Calculated properties

solid Cd(Me)2, molecular crystal, sp. gr. P21/c, Z(primitive) = 4
functional: rev-vdW-DF2
⟨Cd–C⟩: 2.145 angstrom
shortest intermolecular d(H···H): 2.43 angstrom
shortest intermolecular d(C···C): 3.71 angstrom
minimum intermolecular C–H distance: 3.17 angstrom
shortest intermolecular d(Cd···Cd): 3.72 angstrom